Calculated properties

formula  space group  theory  remark  mixing energy relative to NaLi2Se9 and NaLi2S9 in the Imm2 structure [meV atom⁻¹]
NaLi2Se8S  Imm2  PBEsol+D3(BJ)  doubtful: it includes the strain energy of another functional's geometry  16.56
NaLi2Se3S6  Imm2  HSE06  doubtful: the cell and its end members may not have kept one structure  3.425